First-principles data

1. a-SiO2 (4.1 OH/nm²), band of the Si-O stretch of OH bonded to Hf and Si (one mode per cell) at the reacting site before the step O-H* + O-HfI3* → (O)2HfI2* + HI (earlier: HfI4 binds at O-H and loses I as HI), 1.5 nm² cell: r2SCAN+rVV10 (remark: not checked against measurements; one small patch, and a learned potential made the glass) infrared intensity (per cell, field normal to the surface) 11 km/mol
2. a-InGaZnO4 (6.9 OH/nm²), band of the Hf-O stretch of O bonded to Hf and In (mixed with the In-O stretch of O bonded to Hf and In; one mode per cell) at the reacting site after the step O-H* + O-HfCl3* → (O)2HfCl2* + HCl (earlier: HfCl4 binds at O-H and loses Cl as HCl), 1.2 nm² cell: rev-vdW-DF2 (remark: not checked against measurements; one small patch, and a learned potential made the glass; the product may have lower forms) infrared intensity (per cell, field normal to the surface) 120 km/mol
3. NH2/NH-terminated β-Si3N4(0001) (6.0 NH2 nm⁻², 6.0 NH nm⁻²), band of the symmetric N-H stretch of weakly hydrogen-bonded NH2 bonded to Si (one mode per cell) at the reacting site after the step N-H* + RuCp2 → N-Ru(C5H5)* + CpH, 1.5 nm² cell: rev-vdW-DF2 (remark: not checked against measurements; the product may have lower forms) infrared intensity (per cell, field normal to the surface) 41 km/mol
4. hydroxylated alpha-Al2O3 (0001) carrying 15.3 × 10¹⁴ bridging OH/cm², band of the O-H stretch of hydrogen-bonded OH bonded to two Al (the 2nd highest in wavenumber of 4 such; one mode per cell) at the reacting site after the step O-H* + (O)2HfCl2* → (O)3HfCl* + HCl (earlier: HfCl4 binds at O-H and loses Cl as HCl, then the grafted group loses Cl as HCl to another O-H), 1.4 nm² cell: rev-vdW-DF2 (remark: not checked against measurements; the product may have lower forms) infrared intensity (per cell, field normal to the surface) 0.5 km/mol